Compound  Space group  Case  Theory  Result
2H-Se₂V  -  2D slab, 1L nanosheet  r²SCAN+D3(BJ)-ATM  ionisation energy 5.89 eV
Co₄Ni₄Pt (110) surface  I4/mmm  d_slab = 21.2 Å  DFT (PBEsol)  near-Fermi-level density of states (DOS, window half-width ≈ 0.2 eV) 1.048 states/eV per atom; DOS spin polarization near EF -64.72 %; maximum spin magnetic moment on a single atom 1.944 μB
Sc₄Zr₅ (101) surface  I4/mmm  d_slab = 8.1 Å  MGGAC  work function Φ 3.25 eV
BBaPd₄ (001) surface  Pnma  d_slab = 6.0 Å  r2SCAN meta-GGA  average nearest-neighbour interatomic distance 2.283 Å; slab thickness between the outermost nuclei 5.316 Å; smallest interatomic separation 2.046 Å